[r2SCAN meta-GGA] Ga₂AlAs₂Bi [P3m1]: G_Hill = 35.28 GPa, aggregate Young's modulus Y (VRH) = 88.47 GPa, elastic stiffness coefficient c11 = 112.2 GPa, elastic stiffness coefficient c12 = 39.01 GPa, elastic stiffness coefficient c13 = 25.75 GPa, elastic stiffness coefficient c33 = 134.0 GPa
[PET-OMat-S+D3(BJ) (machine-learned potential)] Al₄AsSb₃ [Pc]: G_Hill = 30.70 GPa, aggregate Young's modulus Y (VRH) = 78.29 GPa, highest Gamma-point phonon wavenumber of the calculated cell = 354.8 cm⁻¹, energy difference ΔE with respect to the I4̄2m ordered configuration = 3.785 meV atom⁻¹, νH = 0.275, Vickers hardness (empirical model) = 4.635 GPa
[PET-MAD-S 1.6 (machine-learned potential)] AgAu₄PdSn₂ [Pmm2]: G_Hill = 16.65 GPa, aggregate Young's modulus Y (VRH) = 47.40 GPa, νH = 0.423, longitudinal sound velocity vl (polycrystalline) = 3.005 km s⁻¹, polycrystalline shear wave velocity = 1.097 km s⁻¹, Debye characteristic temperature from elastic data = 140.0 K
[MACE-MPA-0+D3(BJ) (machine-learned potential)] LiLaTe₂ [R3̄m]: G_Hill = 20.21 GPa, aggregate Young's modulus Y (VRH) = 51.07 GPa, elastic stiffness coefficient c11 = 66.66 GPa, elastic stiffness coefficient c12 = 22.32 GPa, elastic stiffness coefficient c13 = 22.78 GPa, elastic stiffness coefficient c33 = 55.90 GPa
[PET-OMat-S (machine-learned potential)] Lu₆PtIn₂ [P6̄2m]: G_Hill = 23.30 GPa, aggregate Young's modulus Y (VRH) = 61.53 GPa, elastic stiffness coefficient c11 = 84.35 GPa, elastic stiffness coefficient c12 = 47.13 GPa, elastic stiffness coefficient c13 = 45.44 GPa, elastic stiffness coefficient c33 = 71.87 GPa
[PET-MAD-S 1.6 (machine-learned potential)] CdZn₃Se₄ [I4̄2m]: G_Hill = 25.37 GPa, aggregate Young's modulus Y (VRH) = 66.30 GPa, elastic stiffness coefficient c11 = 79.10 GPa, elastic stiffness coefficient c12 = 46.24 GPa, elastic stiffness coefficient c13 = 46.52 GPa, elastic stiffness coefficient c33 = 78.18 GPa
[vdW-DF2] Mg₃STe₂ [Imm2]: G_Hill = 16.25 GPa, aggregate Young's modulus Y (VRH) = 42.58 GPa, νH = 0.311, longitudinal sound velocity vl (polycrystalline) = 4.301 km s⁻¹, polycrystalline shear wave velocity = 2.254 km s⁻¹
[PET-OMat-S (machine-learned potential)] Mg₄Pt₃Al [P4/mmm]: G_Hill = 49.17 GPa, aggregate Young's modulus Y (VRH) = 127.4 GPa, elastic stiffness coefficient c11 = 151.4 GPa, elastic stiffness coefficient c12 = 80.62 GPa, elastic stiffness coefficient c13 = 83.86 GPa, elastic stiffness coefficient c33 = 135.4 GPa
[PET-OMAD-S (machine-learned potential)] GaAlBP3 [Cm]: G_Hill = 58.88 GPa, aggregate Young's modulus Y (VRH) = 147.7 GPa, νH = 0.254, Vickers hardness (empirical model) = 8.890 GPa, longitudinal sound velocity vl (polycrystalline) = 7.394 km s⁻¹, polycrystalline shear wave velocity = 4.245 km s⁻¹
[MACE-MPA-0 (machine-learned potential)] LaOH [R3̄m]: G_Hill = 42.48 GPa, aggregate Young's modulus Y (VRH) = 108.5 GPa, elastic stiffness coefficient c11 = 158.6 GPa, elastic stiffness coefficient c12 = 63.82 GPa, elastic stiffness coefficient c13 = 44.39 GPa, elastic stiffness coefficient c33 = 118.9 GPa
[PET-OMat-S (machine-learned potential)] Hf5Pt4Au [P4/mmm], on the lattice of Ti5Pt4Au: G_Hill = 84.98 GPa, aggregate Young's modulus Y (VRH) = 233.3 GPa, elastic stiffness coefficient c11 = 381.8 GPa, elastic stiffness coefficient c12 = 214.8 GPa, elastic stiffness coefficient c13 = 288.1 GPa, elastic stiffness coefficient c33 = 466.6 GPa
[DFT (PBEsol)] WPt₇ [Fm3̄m]: G_Hill = 88.08 GPa, aggregate Young's modulus Y (VRH) = 240.8 GPa, elastic stiffness coefficient c11 = 388.1 GPa, elastic stiffness coefficient c12 = 257.6 GPa, elastic stiffness coefficient c44 = 107.7 GPa, νH = 0.367
[MACE-MPA-0 (machine-learned potential)] CsRb₃Gd₄Se₈ [R3̄m]: G_Hill = 21.85 GPa, aggregate Young's modulus Y (VRH) = 53.98 GPa, elastic stiffness coefficient c11 = 69.14 GPa, elastic stiffness coefficient c12 = 17.22 GPa, elastic stiffness coefficient c13 = 18.44 GPa, elastic stiffness coefficient c33 = 60.02 GPa
[DFT (PBEsol)] TaTe₃Se [Ama2]: G_Hill = 23.02 GPa, aggregate Young's modulus Y (VRH) = 58.39 GPa, νH = 0.268, longitudinal sound velocity vl (polycrystalline) = 3.033 km s⁻¹, polycrystalline shear wave velocity = 1.706 km s⁻¹, Debye characteristic temperature from elastic data = 188.4 K
[PET-MAD-S 1.6 (machine-learned potential)] Zr₃Mo₁₃ [Amm2]: G_Hill = 70.19 GPa, aggregate Young's modulus Y (VRH) = 183.9 GPa, νH = 0.310, longitudinal sound velocity vl (polycrystalline) = 5.190 km s⁻¹, polycrystalline shear wave velocity = 2.724 km s⁻¹, Debye characteristic temperature from elastic data = 354.9 K
[PET-OMat-S (machine-learned potential)] Ti₂V₂C₃ [R3̄m] (remark: doubtful: the cell is unstable against strain in DFT): G_Hill = 70.99 GPa, aggregate Young's modulus Y (VRH) = 189.9 GPa, elastic stiffness coefficient c11 = 377.9 GPa, elastic stiffness coefficient c12 = 108.1 GPa, elastic stiffness coefficient c13 = 124.8 GPa, elastic stiffness coefficient c33 = 288.3 GPa
[MACE-MPA-0 (machine-learned potential)] Co₃Ru₂Cu₂ [C2/m]: G_Hill = 86.98 GPa, aggregate Young's modulus Y (VRH) = 226.3 GPa, νH = 0.301, longitudinal sound velocity vl (polycrystalline) = 5.551 km s⁻¹, polycrystalline shear wave velocity = 2.963 km s⁻¹, Debye characteristic temperature from elastic data = 429.0 K
[PET-OMat-S (machine-learned potential)] Sc₅PtAu₄ [P4/mmm]: G_Hill = 27.21 GPa, aggregate Young's modulus Y (VRH) = 75.18 GPa, elastic stiffness coefficient c11 = 124.7 GPa, elastic stiffness coefficient c12 = 96.02 GPa, elastic stiffness coefficient c13 = 97.58 GPa, elastic stiffness coefficient c33 = 120.2 GPa
[EAM (force field)] Co2NiPt2 [R3m] (remark: doubtful: the cell is unstable against strain in DFT): G_Hill = 53.33 GPa, aggregate Young's modulus Y (VRH) = 149.1 GPa, elastic stiffness coefficient c11 = 361.2 GPa, elastic stiffness coefficient c12 = 201.0 GPa, elastic stiffness coefficient c13 = 170.4 GPa, elastic stiffness coefficient c33 = 391.4 GPa
[PET-OMat-S (machine-learned potential)] Cu₄InSn₂Sb [Pmm2]: G_Hill = 23.94 GPa, aggregate Young's modulus Y (VRH) = 64.63 GPa, νH = 0.350, longitudinal sound velocity vl (polycrystalline) = 3.581 km s⁻¹, polycrystalline shear wave velocity = 1.720 km s⁻¹, Debye characteristic temperature from elastic data = 217.0 K
[MEAM (force field)] Mn₃Ni₇ [C2/m] (remark: not the ground state): G_Hill = 68.09 GPa, aggregate Young's modulus Y (VRH) = 180.6 GPa, νH = 0.326, longitudinal sound velocity vl (polycrystalline) = 5.601 km s⁻¹, polycrystalline shear wave velocity = 2.846 km s⁻¹, Debye characteristic temperature from elastic data = 422.3 K
[DFT (PBEsol)] SrRuTeO₆ [P312]: G_Hill = 44.90 GPa, aggregate Young's modulus Y (VRH) = 117.4 GPa, elastic stiffness coefficient c11 = 218.4 GPa, elastic stiffness coefficient c12 = 114.8 GPa, elastic stiffness coefficient c13 = 57.79 GPa, elastic stiffness coefficient c33 = 106.9 GPa
[PET-OMat-S (machine-learned potential)] RhPt₅ [Cmmm], at the lattice parameters of RhRu₅: G_Hill = 101.6 GPa, aggregate Young's modulus Y (VRH) = 281.3 GPa, νH = 0.385, longitudinal sound velocity vl (polycrystalline) = 5.012 km s⁻¹, polycrystalline shear wave velocity = 2.170 km s⁻¹, Debye characteristic temperature from elastic data = 304.0 K
[DFT (PBEsol)] Pb₂Sn₃O₈ [C2/m], at the lattice parameters of Ca₂Sn₃O₈: G_Hill = 24.81 GPa, aggregate Young's modulus Y (VRH) = 70.73 GPa, νH = 0.425, longitudinal sound velocity vl (polycrystalline) = 4.804 km s⁻¹, polycrystalline shear wave velocity = 1.732 km s⁻¹